## O interstitial defect in a low-density amorphous InGaZnO4 network (4.75 g cm⁻³), site whose relaxed q = 0 state is a peroxy group, bonds in Å: first O to Ga 1.91 and Zn 2.03, second O to Ga 1.89 and Zn 2.20
r²SCAN results
remark: a learned potential made the glass; not checked against measurements, and a related check on crystals missed; the RPA puts such levels lower in energy; one site in one model
(0/2-) charge transition level below the CBM: 0.87 eV

## alpha-quartz SiO2 (P3221), P on Si's site next to interstitial O, charge +1, C1 symmetry, local vibrational mode: the highest of 2, shared by the defect's P and O, in a phonon gap
r²SCAN results
remark: its lab check passed, but had no case like this
mode frequency (harmonic): 1016 cm⁻¹
harmonic LVM frequency with the defect's ¹⁶O replaced by ¹⁸O: 990 cm⁻¹
harmonic wavenumber ν̃ with oxygen-18 substituted for one oxygen-16 atom at a distance of 1.47 Å from the defect's oxygen: 1005 cm⁻¹

## fluorinated m-HfO2(-111) with 18.3 F/nm², reaction Hf* + CH3CN(g) → Hf(CH3CN)* at a top Hf atom (originally bonded to already come out onto the surface, 6.3 Å from its site, and has 6 F), surface: rebuilt, cell area: 1.31 nm²
ωB97M-V//r2SCAN+rVV10 results
remark: not checked against measurements; the surface has many rebuilt forms, and lower ones may exist; the surface is metastable, as it has a lower form
ΔE_rxn for the ligand-uptake step: -1.32 eV

## bare Ru(0001) surface, C atom (bonded to 3 H and N; one of 8 alike) of intact adsorbed Ti(NMe2)4, surface concentration Γ = 0.99 nm⁻²
PBEsol ΔSCF on r2SCAN+rVV10 geometries results
remark: its lab check passed, but had no case like this
BE(C 1s) relative to the Fermi edge with single-line experimental calibration: 285.31 eV

## diamond cubic Si (Fd-3m), Sb on Si's site next to a vacancy of Si, charge 0, spin 1/2, about Cs symmetry, nucleus: Si with 4 Si at 2.35 to 2.36 Å, 3.83 Å from the atom with the most spin, mean of 2 alike
PBEsol on HSE06 geometries results
remark: the ground state is unsure; the isotropic part lacks core polarization
isotropic HFCC of ²⁹Si: -23.1 MHz
silicon-29 dipolar hyperfine coupling constant (A∥ − A_iso)/2: -4.14 MHz

## pristine Mo(110), reaction SiMe3(NMe2) → C5H14NSi* + H* (by C-H scission; SiMe3(NMe2) = (dimethylamino)trimethylsilane), simulation cell cross-section 1.12 nm²
r2SCAN+rVV10 results
Bader atomic charge of the Mo atom taking part in the reaction, at the transition state: 0.21 e
Bader atomic charge of the C atom taking part in the reaction, at the transition state: -1.02 e
Bader atomic charge of the H atom taking part in the reaction, at the transition state: -0.13 e